Simulation summary

the polar dissociation of an isolated RuI2(CO)4 molecule to RuI2(CO)3⁻ and CO⁺ by electron impact was studied in PBE0-D3(BJ)//ωB97X-D3(BJ) (remark: not checked against measurements), where its reaction threshold energy from thermochemistry at 0 K equals 12.39 eV.
Within harmonic transition-state theory on r2SCAN+rVV10//rev-vdW-DF2, the reaction Si2H6* + Cl* → SiH3SiH2* + HCl* on Si-terminated C49-TiSi2(021) (axes a < c < b) (remark: the same calculation in rev-vdW-DF2 missed its lab check on barriers; DFT didn't follow the whole path) is found to have a log10(kf/s⁻¹) at 200 °C, per site at unit coverages of 3.9, a log10(kf/s⁻¹) at 300 °C, per site at unit coverages of 5.4, a log10(kf/s⁻¹) at 400 °C, per site at unit coverages of 6.5 and a log10 kb (s⁻¹ per site, unit coverages) at 300 °C of 9.6.
Within ωB97M-V without VV10//ωB97X-D3(BJ), gaseous BF3 (name: boron trifluoride) is found to have a μ of 0.00 D and an orientationally averaged static electronic polarizability of 2.41 Å3.
the gas-phase dissociative electron attachment e⁻ + GeMe2I2 → GeMe2I⁻ + I was studied in B2GP-PLYP-D3(BJ)//ωB97X-D3(BJ) (remark: not checked against measurements), where its reaction threshold energy from thermochemistry at 0 K equals 0.78 eV.
δ-Ni2Si(100) (axes b < a < c), Ni-terminated: cyclo[CH(SiCl2)CHCHCHCH]* → cyclo[CH(SiCl)CHCHCHCH]* + Cl* was studied in harmonic transition-state theory on r2SCAN+rVV10//rev-vdW-DF2 (remark: the same calculation in rev-vdW-DF2 missed its lab check on barriers), where its base-10 logarithm of the forward reaction rate constant in s⁻¹ at 200 °C equals 9.1, its base-10 logarithm of the forward reaction rate constant in s⁻¹ at 300 °C equals 9.7, its base-10 logarithm of the forward reaction rate constant in s⁻¹ at 400 °C equals 10.2 and its log10 kb (s⁻¹ per site, unit coverages) at 300 °C equals 8.4.
Rh on Ta's site in Ta (Im-3m) was studied in RPBE + defect scattering theory, where its residual resistivity per atomic percent in the dilute limit equals 2.32 μΩ cm per at.%.
Within PBEsol, TiN (Fm-3m) (under a constant hydrostatic tension of 2 GPa, in tension along [111], other stresses relaxed, stress and strain counted from the hydrostatic state) is found to have a σ_true at 1% tensile strain of 4.37 GPa, a σ_true at 2.5% tensile strain of 10.8 GPa, a σ_true at 5% tensile strain of 21.1 GPa, a σ_true at 7.5% tensile strain of 31.0 GPa, a σ_true at 10% tensile strain of 40.6 GPa and a σ_true at 12.5% tensile strain of 49.6 GPa.
gaseous Ge2H4 (name: digermene) was studied in PBE0-D3(BJ)//ωB97X-D3(BJ), where its vertical IP equals 8.07 eV.
A Br atom (bonded to Hf, and to Mo of the surface) of intact adsorbed HfBr4 on O(2×1)/Mo(110) with threefold-hollow adsorption at θ_O = 0.5 (areal coverage of 0.89 per square nanometer) was studied in RPBE ΔSCF on r2SCAN+rVV10 geometries (remark: not checked against measurements; partly dissociated, with a bond stretched by over 18%), where its ΔBE(Br 3d5/2) vs. Br bonded to Hf in HfBr4(g) (adsorbate-free surface work function Φ added) equals -1.97 eV.
An ordered monolayer of the phosphonic acid C6H7O3P (R-PO(OH)2 → RPO3* + H2, R = phenyl) on clean Cu(111) was studied in BEEF-vdW on rev-vdW-DF2 geometries (remark: not checked against measurements; a small difference, which magnifies errors; at one density or more, includes a rearrangement of the surface; at one density or more, without spin, though the layer may be magnetic), where its energy change per molecule added on taking the packing density from 4.55 to 5.21 per nm² (negative if energy is released) equals 8.4 eV.
A Ga atom (bonded to 4 O; 3.06 Å from the defect) at interstitial H (charge +1; as a hydroxyl; nearest metals Zn at 2.2 Å, Ga at 2.5 Å, Ga at 2.8 Å, Zn at 2.8 Å and In at 3.0 Å) in amorphous In-Ga-Zn oxide (In:Ga:Zn = 3:1:2) was studied in r2SCAN (remark: not checked against measurements; a learned potential made the glass; without the cell's charged background, about 0.2 eV higher per unit of positive charge; with the core hole its sign may differ), where its initial-state contribution to the Ga 1s binding energy shift from the average over Ga atoms in the defect-free film equals -0.02 eV and its defect-induced initial-state shift in the Ga 1s binding energy of the same atom equals -0.07 eV.
An O atom (bonded to 1 In, 1 Ga and 2 Zn; 3.19 Å from the defect) at an O vacancy holding one H (charge -1; as H on metal; the missing O was bonded to 2 In and 1 Zn; nearest metals In at 2.0 Å, In at 2.1 Å, Zn at 2.4 Å, Ga at 2.8 Å and Ga at 2.9 Å) in non-crystalline InGaZnO4 was studied in LAK on r2SCAN geometries (remark: such values missed their lab check; a learned potential made the glass; metals trap two of the electrons, and in HSE06 such forms are almost never as stable as charge +1), where its nuclear quadrupole coupling constant C_Q of ¹⁷O equals -2.63 MHz.
the P42/mnm phase of SnO2 containing 1.7×10²¹ germanium atoms per cm³ in place of 6.25% of its tin atoms (periodic charge-neutral doping, pristine r2SCAN lattice constants, SOC not included) was studied in HSE06 on r2SCAN geometries (remark: not checked against measurements), where its shift of the valence band maximum on doping, referenced to the host atomic cores equals 0.080 eV, its spectral weight PKm(k) of the valence band edge state equals 97 %, its VBM weight on Ge equals 0.0 %, its change in CBM energy due to doping, with the host atom cores as reference equals -0.116 eV, its retained spectral weight at the conduction band minimum (CBM) equals 99 % and its Ge contribution to the conduction band minimum equals 4.3 %.
A Zn atom (bonded to 5 O at 1.95 to 2.28 Å) in amorphous In-Ga-Zn oxide (In:Ga:Zn = 2:3:1) (defect-free, quenched sample 1) was studied in LAK on r2SCAN geometries (remark: such values missed their lab check; a learned potential made the glass; the sign means little, as η is near 1), where its nuclear quadrupole coupling constant C_Q of ⁶⁷Zn equals 18.2 MHz.
the intermediate in the aqueous cleavage of the Hf-N bond of Hf(OH)3-NH2 (a cluster model of the oxidised surface of a nitride of Hf) by HF (3 further explicit waters, etchant at 1 mol/L, a path on which the metal first binds the new group; at this point: with the bond whole and a new group other than water on the metal) was studied in B3LYP-D4/C-PCM, where its length of the Hf–N bond to the leaving group equals 2.396 angstrom, its Hf–F bond distance (new bond) equals 2.024 angstrom and its angle between the newly bound group and the leaving group at the reaction center equals 82 deg.
Within B2GP-PLYP-D3(BJ)//ωB97X-D3(BJ), the gas-phase dissociative electron attachment e⁻ + MoClBr4 → MoBr4⁻ + Cl (remark: not checked against measurements) is found to have a reaction threshold energy from thermochemistry at 0 K of -0.62 eV.